According to DFT-r2SCAN, Sc2Ru3Sn (#65) has an optical dielectric constant (real part, 633 nm) of 8.8 and an Im(ε) at 633 nm of 14. According to r²SCAN+rVV10 shifted to the HSE06 gap, NaIn2PaBr8 (P2/m) has an index of refraction at 589 nm along a principal axis tilted 32° from a of 2.20, a b-axis refractive index at 589 nm of 2.24 and a refractive index at 589 nm at 33° to the c axis of 2.67. At the r²SCAN+rVV10 shifted to the HSE06 gap level, NaNbTe2 (#194) shows a n⊥c (λ = 589 nm) of 3.45 and a refractive index at 589 nm for light polarized along c of 3.05. According to DFT-r2SCAN, Ti3ZnIn2 (#123) has an imaginary part of the interband dielectric function at 3 eV of 11 and an imaginary part of the interband dielectric function at 5 eV of 14. At the DFT-r2SCAN level, LaGdS2 (R-3m) shows a Vzz(La) of -2.22 ×10²¹ V/m², a ηQ(La) of 0.01, a magnitude of the La quadrupole coupling constant of 11.0 MHz, a max. NQR freq. (La) of 2.37 MHz, a Vzz(Gd) of 1.21 ×10²¹ V/m² and a ηQ(Gd) of 0.23. At the r²SCAN+rVV10 level, Na2Mg(SO4)2·16H2O (#2) shows an effective mass of electrons of 0.55 m₀. At the r²SCAN+rVV10 level, Tm(OH)2Cl (#11) shows an elastic modulus c46 of 5.5 GPa. According to r²SCAN shifted to the HSE06 gap+SOC, Cs4Rb2BiSb (#187) has a theoretical E_onset − Eg of 0.33 eV, a photon energy at which the direct absorption coefficient reaches 10 μm⁻¹ of 1.36 eV, a direct-transition absorption coefficient α(589 nm) of 21 per μm and a limiting efficiency of a 0.5-micrometre-thick solar cell based on the direct absorption spectrum of 4.9 %. At the r²SCAN+rVV10 level, RbBaBiBr6 (#163) shows a formation energy from the elements of -1.6 eV/atom. At the DFT-r2SCAN level, Sr2AgGa4Al3 (#115) shows a plasma energy of 4.54 eV, an rms band velocity at the Fermi level of 7.18 ×10⁵ m/s, an electrical resistivity times electron MFP of 18.4 ×10⁻¹⁶ Ω m², a smallest intraband plasma frequency of 3.31 eV, a highest plasma frequency ωp in any direction of 5.04 eV and a resistivity scaling figure of merit ρλ for the best axis of 15.5 ×10⁻¹⁶ Ω m². At the DFT-r2SCAN level, NiPt5Zn2 (#55) shows a mean Bader charge on nickel atoms of 0.41 e, a mean Bader charge on platinum atoms of -0.39 e and a mean Bader charge on zinc atoms of 0.77 e. According to DFT-r2SCAN, Ca2Ir2GeSi (#99) has an atomic volume of 20 Å³ per atom. According to r²SCAN+rVV10, cesium hexabromoniobate(V) (#15) has a formation energy from the elements of -1.3 eV/atom. According to DFT-r2SCAN, ScZrNiPt (#216) has a Fermi-level DOS projected onto Sc 3d orbitals (per eV per Sc atom) of 0.60, a Fermi-level DOS projected onto Zr 4d orbitals (per eV per Zr atom) of 1.02, a Fermi-level DOS projected onto Ni 3d orbitals (per eV per Ni atom) of 0.64 and a Fermi-level DOS projected onto Pt 5d orbitals (per eV per Pt atom) of 0.26. According to DFT-r2SCAN, La6RhIrIn2 (#148) has a maximum ρλ over the transport axes of 24.9 ×10⁻¹⁶ Ω m². At the r²SCAN+SOC level, MgAl6O10 (#8) shows a valence-band spin splitting of 0.00 meV and an energy separation of the spin-split conduction bands of 0.00 meV.